First-principles data

According to r2SCAN+rVV10, the (11-23) surface of As4Ga4HgSe (space group R3m) has a surface energy of 0.78 J/m². At the r2SCAN+rVV10 level, the (041) surface of hafnium pentatelluride (HfTe5) (space group Cmcm) shows a surface energy of 0.23 J/m². At the G₀W₀@HSE06 level, In2SnTe (space group I-42d) (start: HSE06) shows a least direct gap by G0W0 from HSE06 of 0.35 eV and an excess of the least direct gap over the band gap by G0W0 from HSE06 of 0.00 eV. At the HSE06 hybrid DFT level, Zn4In2O7 (space group P63/mmc) (remark: with a line 73% as strong at 568 cm⁻¹) shows a strongest Raman line above 50 cm⁻¹ in HSE06 of 523 cm⁻¹.